DFT results

Task: estimate the r2SCAN ΔSCF on r2SCAN+rVV10 geometries result for a surface O atom (bonded to H and Zn, and to Ga of the adsorbate; 0.7 Å above the adsorbate-free surface's top heavy atom; one of 2 alike) beside reacted GaMe3 (split into C2H6Ga (on O) and CH3 (on Zn)) on hydroxylated w-ZnO(0001) with a bridging OH coverage of 5.6 nm⁻² (coverage 0.92 per nm²) (remark: its lab check passed, but had no case like this; the slab has an unscreened polarization field; other products may be lower).
Answer: final-state (screening) contribution to the O 1s binding energy shift from the substrate line 1.16 eV